DFT (r2SCAN) gives Co21Ge2B6 (Fm-3m) an incompressibility of 235 GPa.
hybrid DFT (HSE06) predicts that gallium monoarsenide (temperature: 300) has a lattice thermal cond. κ_latt ∥ c (T = 300 K, HSE06, Boltzmann eq.) of 45.07 W/m·K. In experiments on GaAs (F-43m), the thermal conductivity is 0.46 W/(cm K) (300 K).
DFT (r2SCAN) gives SnBi3O7 (C222_1) an average volume per atom of 15 A^3/atom.
DFT (r2SCAN) predicts that CuZn2ScO4 (P-3m1) has an incompressibility of 150 GPa.
DFT (r2SCAN) predicts that BaAgSeF (P4/nmm) has an average volume per atom of 22 A^3/atom.
r2SCAN+rVV10 gives the (15-3) face of AuIr9Zr6Hf4Ge2Sb8 (Cm) (remark: may be polar) a surface energy of 2.0 J/m2.
DFT (r2SCAN) gives the (100) surface of HfZrN2 (I41/amd) an E_vac − EF of 2.2 eV.
DFT (r2SCAN) predicts that K3Ta3O12B2 (P-62m) has an elastic shear modulus of 65 GPa and an E of 172 GPa.
DFT (r2SCAN) predicts that Cs2NaAs3O9 (R3) has a magnetic moment of 0.0 μB/atom.
hybrid DFT (HSE06) gives KNaAl2Sb8 (Pmn21) a calculated VBM–CBM gap of 0.7 eV.
DFT (r2SCAN) gives Au3Cu2Cs (P6/mmm) an elastic shear modulus of 19 GPa and an E of 53 GPa.
DFT (r2SCAN) predicts that Ta2Hf2C2AsP (Pm) has an enthalpy of formation of -1.0 eV per atom.